With DD-PBE0 on HSE06 geometries, we obtain for a nearest-neighbor Ti_Zr–Si_Zr pair in baddeleyite (O2Zr) (charge +1, spin 1/2, about C1 symmetry, nucleus: Zr with 7 O at 2.04 to 2.28 Å, 2.18 Å from the atom with the most spin) (remark: a lower, rearranged state exists; the isotropic part lacks core polarization) a ⁹¹Zr dipolar hyperfine term T (A∥ = a_iso + 2T) of -0.95 MHz.